RPBE on r2SCAN geometries run on V₂N (space group #162), Al substituting for N, most favorable crystallographically distinct site, rich conditions limited only by the pure elements or spontaneous vacancies, no other intermetallics or compounds included (remark: not checked against measurements) finished: solution energy (V-rich, Al from bulk Al) = 3.85 eV, solution energy (N-rich, Al from bulk Al) = 6.39 eV
PBEsol on r2SCAN geometries run on excess Si atom in non-crystalline TiN, optimized from starting points in the largest free-volume pockets, avg. over sites (remark: not checked against measurements; a learned potential made the glass; the glass settled further at some sites) finished: solution energy (against bulk Si) = 0.06 eV
RPBE on r2SCAN geometries run on CoSi₂ (space group #225), Mn interstitial (remark: not checked against measurements) finished: solution energy (against bulk Mn) = -0.61 eV
PBEsol on r2SCAN geometries run on an extra Re atom in amorphous TiN, relaxed from the largest voids, mean over sites (remark: not checked against measurements; a learned potential made the glass; the glass settled further at some sites) finished: solution energy (against bulk Re) = 1.11 eV
DFT-r2SCAN run on RhSi (space group #62), B at a vacancy trap on the Rh sublattice, B coordinated by 3 Si and 2 Rh, vacancy formation energy included, B from B₂H₆ releasing H₂, removed Rh referenced to elemental Rh (remark: not checked against measurements) finished: solution energy (without zero-point energy) = 3.92 eV, solution energy (with zero-point energy) = 3.57 eV
PBEsol on r2SCAN geometries run on TiC (space group Fm-3m), Ni on C's site, rich limits set by the pure elements or spontaneous vacancies, ignoring other compounds (remark: not checked against measurements) finished: solution energy (Ti-rich, Ni from bulk Ni) = 2.79 eV, solution energy (C-rich, Ni from bulk Ni) = 3.46 eV
r2SCAN+rVV10 run on Y₂O₃ in non-crystalline form, one H2O molecule, energetically preferred site in one glass model, centered 2.11 Å from the nearest atom of the unperturbed network, closest approach H–O at 1.58 Å (remark: not checked against measurements; a learned potential made the glass; bonds of the glass change; for the intact gas, which may also react with the glass) finished: solution energy (from the free gas, negative if bound) = -0.63 eV, zero-point correction to the solution energy = 0.10 eV
DFT-r2SCAN run on W₂C (space group #162), Ag substituting for C, most favorable crystallographically distinct site, rich conditions limited only by the pure elements or spontaneous vacancies, no other intermetallics or compounds included (remark: not checked against measurements) finished: solution energy (W-rich, Ag from bulk Ag) = 6.20 eV, solution energy (C-rich, Ag from bulk Ag) = 6.29 eV